When an O atom (bonded to 1 Ga and 2 Zn; 2.67 Å from the defect) at an O vacancy holding two H (charge 0; as two H on metals; the missing O was bonded to 1 In and 3 Zn; nearest metals Zn at 1.8 Å, In at 1.9 Å, Zn at 2.0 Å, Zn at 3.2 Å and Zn at 3.2 Å) in amorphous InGaZnO4 of low density (4.75 g/cm³) is calculated with DFT (r2SCAN) (remark: not checked against measurements; a learned potential made the glass; includes a lasting rearrangement of the glass; with the core hole its sign may differ), the initial-state O 1s core-level binding energy shift relative to the O average in the defect-free film is 0.04 eV and the O 1s binding energy shift in the initial-state approximation, relative to the same atom without the defect is 0.27 eV. When Ge-doped diamond (Fd-3m) with [Ge] = 5.5×10²¹ cm⁻³ (3.12 at.% on C sites) (periodic array of neutral dopants, at the undoped r2SCAN lattice, no spin-orbit coupling) is calculated with HSE06 on r2SCAN geometries (remark: not checked against measurements), the doping-induced valence band edge shift (aligned at the host cores) is 0.342 eV, the band-unfolding weight of the VBM state is 85 %, the germanium character of the valence band edge is 9.2 %, the ΔE_C on doping (host-core aligned) is -0.021 eV, the Bloch spectral weight of the CB edge is 93 % and the CBM weight on Ge is 8.3 %. We ran LAK on r2SCAN geometries on an In atom (with a share of the trapped electrons; neighbours O at 2.10, 2.15, 2.18 and 2.58 Å; nearest metal Zn at 2.65 Å; 4.13 Å from the defect) at interstitial H (charge -1; as a hydroxyl; nearest metals Zn at 2.5 Å, Zn at 2.6 Å, Ga at 2.6 Å, Zn at 2.7 Å and Zn at 3.0 Å) in amorphous phase of In-Ga-Zn-O with 5:1:6 cation stoichiometry (remark: such values missed their lab check, which had only other elements; a learned potential made the glass; it may ionize in a larger cell; metals trap two of the electrons, and in HSE06 such forms are almost never as stable as charge +1; includes a lasting rearrangement of the glass) and found that its ¹¹⁵In NQCC (C_Q) is -286 MHz and its quadrupolar asymmetry parameter η_Q is 0.61. We ran PBEsol on HSE06 geometries on the S-vacancy pair (S(N)–V(Ga)) in GaN (charge -1, spin 1/2, about C1 symmetry, nucleus: N with 4 Ga at 1.95 to 1.96 Å, 2.97 Å from the atom with the most spin) and found that its ¹⁴N isotropic hyperfine coupling constant is 3.43 MHz, its dipolar hyperfine coupling T of ¹⁴N (A∥ = A_iso + 2T) is 1.95 MHz, its ¹⁴N nuclear quadrupole coupling constant is -0.12 MHz and its net unpaired spin inside the atomic Voronoi polyhedron is 0.036 electrons. When the aqueous cleavage of the Si-O bond of SiF3-OSi(OH)3 (a cluster model of SiO2) by HF (4 further explicit waters, etchant at 1 mol/L, associative path) is calculated with ωB97M-V/C-PCM//B3LYP-D4 (remark: this method missed its lab check), the ΔG(separated reactants → reactant complex) at 25 °C is 21.9 kJ mol⁻¹, the G_rel of the Si–F bond-forming, H-transfer transition state TS1 (25 °C, zero at separated reactants) is 35.9 kJ mol⁻¹, the G(first intermediate, adduct) − G(separated reactants) at 25 °C is -1.0 kJ mol⁻¹, the Gibbs energy at 25 °C of the second transition state, where the silicon–oxygen bond forms, referenced to infinitely separated reactants is 22.2 kJ mol⁻¹, the ΔG of the second intermediate vs. separated reactants (adduct, 25 °C) is 13.3 kJ mol⁻¹ and the G(INT3, adduct) − G(separated reactants) at 25 °C is 0.6 kJ mol⁻¹. We ran DFT (r2SCAN) on an ordered alloy with Al on 1 of 8 Ti sites in TiN in Fm-3m (neutral Ti7AlN8 cell of symmetry Fm-3m, in tension along [100], other stresses relaxed) and found that its energy relative to the unstrained structure at 1% tensile strain is 1.6 meV per atom, its energy relative to the unstrained structure at 2.5% tensile strain is 9.0 meV per atom, its energy relative to the unstrained structure at 5% tensile strain is 32.5 meV per atom, its energy relative to the unstrained structure at 7.5% tensile strain is 66.1 meV per atom, its energy relative to the unstrained structure at 10% tensile strain is 106.7 meV per atom and its energy relative to the unstrained structure at 12.5% tensile strain is 151.6 meV per atom. When an O vacancy near the interface of HfO2/SiO2 on Si0.75Ge0.25(001) strained to Si (2.6 Å into the amorphous SiO2 from interface 1, the upper (001) face of Si0.75Ge0.25 against SiO2, total charge 0, reaction: among the atoms of Si-Si + HF, a step that breaks F-H and forms Hf-O, O-Hf, Si-H and Si-F) is calculated with hybrid DFT (HSE06) (remark: one path at one site in one model; a more direct path may be much lower; not checked against measurements), the energy of the transition state relative to the final state is 4.57 eV. We ran r2SCAN ΔSCF on r2SCAN+rVV10 geometries on a C atom (in C3NiO3; bonded to O and Ni) of the adsorbed product of the step Ni(CO)4 → Ni(CO)3* + CO* on clean (111) surface of rhodium (coverage 1.01 per nm²) (remark: its lab check passed, but had no case like this; the product may have lower forms) and found that its binding energy of the C 1s photoemission line (zero at the Fermi level, calibrated using one measured line) is 285.91 eV. We ran r2SCAN+rVV10//rev-vdW-DF2 on the reaction CO* → C* + O* on Ni/Si-terminated NiSi(111) precovered with 8.6 CO per nm² (1.16 nm² cell) (remark: the same calculation in rev-vdW-DF2 missed its lab check on clean surfaces' barriers; the layer rearranges into a higher form than its reference, and a lower one may exist; the barrier may be far too high, as the path may not begin at the reactant's lowest pose; the surface itself rearranges) and found that its forward barrier E_a,fwd, referenced to the adsorbed reactant is 1.38 eV. When a suspended (111)-oriented film, 0.87 nm in thickness, of orthorhombic TiSi2 in Fddd, #70 (with a the shortest axis and c the longest, 14 atomic layers, both faces Si-terminated and cut 0.28 Å above the next Si layer, with 4.4 O atoms/nm² adsorbed in an ordered layer on the top face) is calculated with PBEsol on rescaled r2SCAN geometries (remark: this method missed its lab check on elements' work functions; partly reconstructed from the ideal cut), the average work function of the top and bottom surfaces is 5.05 eV. We ran DFT (r2SCAN) on bulk AlP (F-43m) in which 1.56% of the phosphorus sites are occupied by selenium (impurity density 3.8×10²⁰ cm⁻³) (periodic array of neutral dopants, at the undoped r2SCAN lattice, no spin-orbit coupling) (remark: the same calculation in HSE06 missed its lab check) and found that its electron effective mass from the plasma frequency (undoped host, rigid bands, same n) is 0.387 m0 and its unscreened ħω_p (undoped host, rigid bands, same electron concentration) is 1.16 eV. When an O atom (bonded to 3 In at 2.09 to 2.15 Å) in In2O3 (amorphous) (defect-free, quenched sample 7) is calculated with HSE06 on r2SCAN geometries (remark: such values missed their lab check; a learned potential made the glass), the C_Q(¹⁷O) is 3.72 MHz. We ran DD-PBE0 on HSE06 geometries on the Ga-Te pair (Ga(Si)–Te(Si)) in Si (charge 0, spin 1/2, about C3v symmetry, nucleus: Ga with 3 Si at 2.37 Å and 1 Te at 2.72 Å, part of the defect, 4.32 Å from the atom with the most spin) (remark: the cell is far too small for this state; sensitive to the k-mesh; the isotropic part lacks core polarization) and found that its isotropic hyperfine parameter a(⁶⁹Ga) is 17.3 MHz and its ⁶⁹Ga anisotropic hyperfine parameter b (A∥ = a + 2b) is 3.62 MHz. We ran LAK ΔSCF on r2SCAN geometries on an In atom (neighbours O at 2.09, 2.16, 2.18, 2.18, 2.19 and 2.48 Å; nearest metal Ga at 3.12 Å) in amorphous In-Ga-Zn oxide (In:Ga:Zn = 2:3:1) (defect-free, quenched sample 7) (remark: not checked against measurements; a learned potential made the glass) and found that its In 3d XPS binding energy shift vs. the mean over In atoms in the defect-free film is 0.09 eV. When migration of the Ga(Ca)–V(Ca) pair in α-CaF2 (path: the lowest for long-range travel, charge -1) is calculated with DFT-PBEsol (remark: a rival form or path lies close; not checked against measurements), the migration volume (positive if pressure raises the barrier) is 8.9 Å³, the lowest slope of migration energy vs. tensile biaxial strain in the (001) plane among hop orientations is -120 meV/%, the strain derivative of the migration barrier for biaxial strain in the (001) plane (tensile positive), maximum over orientations is 26 meV/%, the (∂E_m/∂ε)_min over orientations, uniaxial stress along [110], tension positive is -89 meV/% and the highest change in migration barrier per unit tensile strain over all orientations, uniaxial stress along [110] is 102 meV/%. When the Hf-H pair (Hf(Ge)–H(i)) in alpha-quartz GeO2 (charge +1, C1 symmetry, local vibrational mode: the 2nd highest of 3, a bend or wag of H across its bond to O) is calculated with DFT (r2SCAN), the change in harmonic vibrational frequency on ¹⁸O labelling of one ¹⁶O lying 1.01 Å from the H of the defect is -4.5 cm-1. We ran DD-r2SCAN on Sb on the Y site (Sb(Y)) in C-type Y2O3 (on the Y site with 6 O neighbours at a mean 2.28 Å, net spin 1 μB at charge +1 and 0 μB at charge 0) (remark: one charge is never the lowest (negative U); the host also self-traps holes; such values missed their lab check) and found that its spectral width of the emission at T = 0 K (h⁺ capture, initial q = 0) is 0.56 eV. We ran hybrid DFT (HSE06) on Ba on Al's site in ScAl7N8 in Cm (an ordered alloy, on the 2a site with 4 N neighbours at a mean 1.91 Å) and found that its nearest-neighbour Ba–N distance, charge state 0 is 2.41 Å, its Ba dopant offset from the lattice site at q = 0 is 0.16 Å, its nearest-neighbour Ba–N distance, charge state -1 is 2.43 Å and its Ba dopant offset from the lattice site at q = -1 is 0.11 Å. We ran r2SCAN+rVV10//rev-vdW-DF2 on the reaction Al(CH3)3F* + ZrF3* → Al(CH3)2F* + Zr(CH3)F3* on Al-terminated D023-ZrAl3(110) (remark: the same calculation in rev-vdW-DF2 missed its lab check; the saddle is only one stage's, and another may be higher; DFT didn't follow the whole path) and found that its activation energy E_a (reference: reactants adsorbed separately) is 0.41 eV. When the band of the symmetric N-C stretch of CH3 bonded to N (the higher in wavenumber of 2 such; 3 modes per cell) at the reacting site after the step Hf(NMe2)4 → Hf(NMe2)3* + NMe2* on clean p(2×2)-reconstructed Ge(100) surface with asymmetric dimers (1.3 nm² cell) is calculated with r2SCAN+rVV10 (remark: the product may have lower forms), the ω_harm (intensity-weighted mean) is 956 cm-1 and the harmonic vibrational frequency upon H-to-D isotopic substitution is 827 cm-1. We ran TASK on r2SCAN geometries on wurtzite CdS (P63mc) with Br on 6.25% of the S sites (1.2×10²¹ cm⁻³) (periodic array of neutral dopants, at the undoped r2SCAN+rVV10 lattice, no spin-orbit coupling) (remark: not checked against measurements) and found that its doping-induced valence band edge shift (aligned at the host cores) is -0.033 eV, its band-unfolding weight of the VBM state is 87 %, its bromine character of the valence band edge is 0.4 %, its ΔE_C on doping (host-core aligned) is -0.173 eV, its Bloch spectral weight of the CB edge is 98 % and its CBM weight on Br is 1.6 %. When the O-vacancy pair (O(Se)–V(W)) in 2H-WSe2 in P6_3/mmc, #194 (2H polytype, at the measured lattice, charge -2, C1 but nearly Cs symmetry, local vibrational mode: the 2nd highest of 3, an asymmetric W-O-W stretch) is calculated with DFT (r2SCAN) (remark: the ground state's spin is unsure), the fraction of the mode's kinetic energy localized on the defect's O atom is 0.95 and the angle between the c axis and the displacement of the defect O atom is 87 °. When C on the Y site (C(Y)) in beta-YF3 is calculated with hybrid DFT (HSE06) (remark: the host's gap may be too narrow; this method missed its lab check), the ε(1-/1+) − E_v is 5.22 eV, the E_c − ε(1-/1+) is 5.01 eV, the ε(2-/1-) − E_v is 6.29 eV, the E_c − ε(2-/1-) is 3.94 eV, the ε(3-/2-) − E_v is 7.06 eV and the E_c − ε(3-/2-) is 3.17 eV. When the Nb-Sc pair (Nb(Zr)–Sc(Zr)) in monoclinic ZrO2 (charge +1, spin 1/2, about C1 symmetry, nucleus: O with 3 Zr at 2.06 to 2.23 Å, 2.61 Å from the atom with the most spin) is calculated with r2SCAN on HSE06 geometries (remark: a lower, rearranged state exists; in a test radical the isotropic part was over 25% off the all-electron value), the a_iso(¹⁷O) is -20.7 MHz and the anisotropic ¹⁷O hyperfine coupling constant b (A∥ = a + 2b) is -17.1 MHz.